First-principles data

Crystal & Case & Theory & Remark & Result \\
\hline
single gas-phase pair of neutral C and Na atoms & lowest electronic state found, spin-unrestricted & scalar-relativistic r2SCAN & - & number of excess majority-spin electrons at a distance of 1.3 Å 1; number of excess majority-spin electrons at a distance of 1.4 Å 3; number of excess majority-spin electrons at a distance of 1.5 Å 3; number of excess majority-spin electrons at a distance of 1.6 Å 3; number of excess majority-spin electrons at a distance of 1.8 Å 3; number of excess majority-spin electrons at a distance of 2 Å 3 \\
an isolated pair of neutral Cr and Ir atoms & lowest electronic state found, spin-unrestricted & scalar-relativistic r2SCAN & - & number of excess majority-spin electrons at a distance of 1.3 Å 3; number of excess majority-spin electrons at a distance of 1.4 Å 3; number of excess majority-spin electrons at a distance of 1.5 Å 3; number of excess majority-spin electrons at a distance of 1.6 Å 3; number of excess majority-spin electrons at a distance of 1.8 Å 3 \\
an isolated pair of neutral Rb and Cs atoms & lowest electronic state found, spin-unrestricted & scalar-relativistic Hartree-Fock & unlike r2SCAN's & number of excess majority-spin electrons at a distance of 0.5 Å 4; number of excess majority-spin electrons at a distance of 0.6 Å 4; number of excess majority-spin electrons at a distance of 1.1 Å 2; number of excess majority-spin electrons at a distance of 1.2 Å 4; number of excess majority-spin electrons at a distance of 1.3 Å 4 \\
single gas-phase pair of neutral Na and Ca atoms & lowest electronic state found, spin-unrestricted & scalar-relativistic MP2 & unlike r2SCAN's & number of excess majority-spin electrons at a distance of 0.45 Å 3; number of excess majority-spin electrons at a distance of 0.7 Å 1 \\
an isolated pair of neutral As and Ir atoms & lowest electronic state found, spin-unrestricted & scalar-relativistic r2SCAN & - & number of excess majority-spin electrons at a distance of 1.4 Å 0.00; number of excess majority-spin electrons at a distance of 1.5 Å 0.00; number of excess majority-spin electrons at a distance of 1.6 Å 0.00; number of excess majority-spin electrons at a distance of 1.8 Å 0.00; number of excess majority-spin electrons at a distance of 2 Å 0.00 \\
single gas-phase pair of neutral Zn and Y atoms & lowest electronic state found, spin-unrestricted & scalar-relativistic r2SCAN & - & number of excess majority-spin electrons at a distance of 2 Å 3; number of excess majority-spin electrons at a distance of 2.2 Å 3; number of excess majority-spin electrons at a distance of 2.4 Å 3; number of excess majority-spin electrons at a distance of 2.6 Å 3 \\
single gas-phase pair of neutral Ga and Tl atoms & lowest electronic state found, spin-unrestricted & scalar-relativistic r2SCAN & - & number of excess majority-spin electrons at a distance of 0.9 Å 0.00; number of excess majority-spin electrons at a distance of 1 Å 2; number of excess majority-spin electrons at a distance of 1.1 Å 2; number of excess majority-spin electrons at a distance of 1.2 Å 2; number of excess majority-spin electrons at a distance of 1.3 Å 2; number of excess majority-spin electrons at a distance of 1.4 Å 2 \\
single gas-phase pair of neutral Br and Os atoms & lowest electronic state found, spin-unrestricted & scalar-relativistic r2SCAN & - & number of excess majority-spin electrons at a distance of 0.35 Å 1; number of excess majority-spin electrons at a distance of 0.4 Å 1; number of excess majority-spin electrons at a distance of 0.45 Å 1; number of excess majority-spin electrons at a distance of 0.5 Å 1; number of excess majority-spin electrons at a distance of 0.6 Å 1; number of excess majority-spin electrons at a distance of 0.7 Å 1 \\
single gas-phase pair of neutral Be and Fe atoms & lowest electronic state found, spin-unrestricted & scalar-relativistic r2SCAN & - & number of excess majority-spin electrons at a distance of 0.1 Å 0.00; number of excess majority-spin electrons at a distance of 0.125 Å 0.00; number of excess majority-spin electrons at a distance of 0.15 Å 0.00; number of excess majority-spin electrons at a distance of 0.2 Å 0.00; number of excess majority-spin electrons at a distance of 0.25 Å 0.00; number of excess majority-spin electrons at a distance of 0.3 Å 0.00 \\
single gas-phase pair of neutral Fe and Xe atoms & lowest electronic state found, spin-unrestricted & scalar-relativistic r2SCAN & - & number of excess majority-spin electrons at a distance of 0.7 Å 0.00; number of excess majority-spin electrons at a distance of 0.8 Å 0.00; number of excess majority-spin electrons at a distance of 0.9 Å 0.00; number of excess majority-spin electrons at a distance of 1 Å 0.00; number of excess majority-spin electrons at a distance of 1.1 Å 0.00; number of excess majority-spin electrons at a distance of 1.2 Å 2 \\
an isolated pair of neutral Be and Rh atoms & lowest electronic state found, spin-unrestricted & scalar-relativistic r2SCAN & - & number of excess majority-spin electrons at a distance of 0.4 Å 1; number of excess majority-spin electrons at a distance of 0.45 Å 1; number of excess majority-spin electrons at a distance of 0.5 Å 1; number of excess majority-spin electrons at a distance of 0.6 Å 1; number of excess majority-spin electrons at a distance of 0.7 Å 1; number of excess majority-spin electrons at a distance of 0.8 Å 1 \\
single gas-phase pair of neutral He and Hf atoms & lowest electronic state found, spin-unrestricted & scalar-relativistic Hartree-Fock & unlike r2SCAN's & number of excess majority-spin electrons at a distance of 0.25 Å 6; number of excess majority-spin electrons at a distance of 0.3 Å 6; number of excess majority-spin electrons at a distance of 0.45 Å 4 \\
single gas-phase pair of neutral Br and Y atoms & lowest electronic state found, spin-unrestricted & scalar-relativistic r2SCAN & - & number of excess majority-spin electrons at a distance of 0.3 Å 2; number of excess majority-spin electrons at a distance of 0.35 Å 2; number of excess majority-spin electrons at a distance of 0.4 Å 2; number of excess majority-spin electrons at a distance of 0.45 Å 2; number of excess majority-spin electrons at a distance of 0.5 Å 0.00; number of excess majority-spin electrons at a distance of 0.6 Å 0.00 \\
single gas-phase pair of neutral La and Hf atoms & lowest electronic state found, spin-unrestricted & scalar-relativistic MP2 & unlike r2SCAN's & number of excess majority-spin electrons at a distance of 0.7 Å 3 \\
single gas-phase pair of neutral H and Mg atoms & lowest electronic state found, spin-unrestricted & scalar-relativistic r2SCAN & - & number of excess majority-spin electrons at a distance of 0.25 Å 1; number of excess majority-spin electrons at a distance of 0.3 Å 1; number of excess majority-spin electrons at a distance of 0.35 Å 1; number of excess majority-spin electrons at a distance of 0.4 Å 1; number of excess majority-spin electrons at a distance of 0.45 Å 1; number of excess majority-spin electrons at a distance of 0.5 Å 1 \\
single gas-phase pair of neutral Co and Os atoms & lowest electronic state found, spin-unrestricted & scalar-relativistic MP2 & unlike r2SCAN's & number of excess majority-spin electrons at a distance of 1.5 Å 1 \\
an isolated pair of neutral F and Na atoms & lowest electronic state found, spin-unrestricted & scalar-relativistic r2SCAN & - & number of excess majority-spin electrons at a distance of 0.1 Å 2; number of excess majority-spin electrons at a distance of 0.15 Å 0.00; number of excess majority-spin electrons at a distance of 0.2 Å 0.00; number of excess majority-spin electrons at a distance of 0.3 Å 4; number of excess majority-spin electrons at a distance of 0.4 Å 0.00; number of excess majority-spin electrons at a distance of 0.45 Å 0.00 \\
single gas-phase pair of neutral Cr and In atoms & lowest electronic state found, spin-unrestricted & scalar-relativistic Hartree-Fock & unlike r2SCAN's & number of excess majority-spin electrons at a distance of 1.2 Å 7; number of excess majority-spin electrons at a distance of 1.3 Å 7; number of excess majority-spin electrons at a distance of 1.4 Å 7; number of excess majority-spin electrons at a distance of 1.5 Å 7; number of excess majority-spin electrons at a distance of 1.6 Å 7; number of excess majority-spin electrons at a distance of 1.8 Å 7 \\
single gas-phase pair of neutral Si and Ni atoms & lowest electronic state found, spin-unrestricted & scalar-relativistic LDA & unlike r2SCAN's & number of excess majority-spin electrons at a distance of 1.3 Å 0.00 \\
an isolated pair of neutral S and Mo atoms & lowest electronic state found, spin-unrestricted & scalar-relativistic r2SCAN & - & number of excess majority-spin electrons at a distance of 0.5 Å 0.00; number of excess majority-spin electrons at a distance of 0.6 Å 2; number of excess majority-spin electrons at a distance of 0.7 Å 2; number of excess majority-spin electrons at a distance of 0.8 Å 2; number of excess majority-spin electrons at a distance of 0.9 Å 2; number of excess majority-spin electrons at a distance of 1 Å 0.00 \\
Ni–Ni pair (neutral atoms, isolated) & lowest electronic state found, spin-unrestricted & scalar-relativistic PBE0 & unlike r2SCAN's & number of excess majority-spin electrons at a distance of 1.2 Å 0.00 \\
single gas-phase pair of neutral Fe and Pb atoms & lowest electronic state found, spin-unrestricted & scalar-relativistic MP2 & less sure, as one determinant describes the pair poorly; unlike r2SCAN's & number of excess majority-spin electrons at a distance of 1 Å 4; number of excess majority-spin electrons at a distance of 1.4 Å 4; number of excess majority-spin electrons at a distance of 1.5 Å 6; number of excess majority-spin electrons at a distance of 1.6 Å 6 \\
an isolated pair of neutral In and Pb atoms & lowest electronic state found, spin-unrestricted & scalar-relativistic r2SCAN & - & number of excess majority-spin electrons at a distance of 1.5 Å 1; number of excess majority-spin electrons at a distance of 1.6 Å 1; number of excess majority-spin electrons at a distance of 1.8 Å 1; number of excess majority-spin electrons at a distance of 2 Å 1; number of excess majority-spin electrons at a distance of 2.2 Å 3; number of excess majority-spin electrons at a distance of 2.4 Å 3 \\
single gas-phase pair of neutral Sb and Re atoms & lowest electronic state found, spin-unrestricted & scalar-relativistic MP2 & unlike r2SCAN's & number of excess majority-spin electrons at a distance of 0.45 Å 2; number of excess majority-spin electrons at a distance of 2 Å 0.00; number of excess majority-spin electrons at a distance of 2.2 Å 0.00 \\